Ba2HfSe4 (space group P21/m)
functional: PBEsol
calculated smallest direct gap: 1.922 eV

orthorhombic C6H2Br2N2O (space group #19), pressure: 3 GPa
functional: GW (G0W0@PBEsol)
calculated smallest direct gap: 3.628 eV

RbLi3S2 (space group C2/m)
functional: TPSSh
calculated smallest direct gap: 4.114 eV

C40 MoSi2, uniaxial strain ∥ [11-20]: -1.5%, transverse dimensions constant
functional: HSE06
calculated smallest direct gap: 1.113 eV
median energy of the optical transitions: 4.303 eV
energy relative to the unstrained cell: 4.612 meV/atom
uniaxial stress, positive in tension: -7.362 GPa

trigonal GaAlAs2 (space group #156)
functional: SCAN0
calculated smallest direct gap: 2.360 eV

monoclinic Cu2CdSiSe2Te2 (space group #5), -1% [001] uniaxial strain
functional: HSE06
calculated smallest direct gap: 1.385 eV
energy relative to the unstrained cell: 0.383 meV/atom
uniaxial stress, positive in tension: -0.414 GPa

tetragonal Pb4SnSe3Te2 (space group #107), +2% biaxial strain parallel to (001)
functional: HSE06
calculated smallest direct gap: 0.759 eV
energy relative to the unstrained cell: 8.729 meV/atom
mean in-plane stress, positive in tension: 2.157 GPa

monoclinic Sn3Ge5Se8 (space group #8), Cm-type order, 25% pairs of dissimilar atoms
functional: sX-LDA
calculated smallest direct gap: 1.131 eV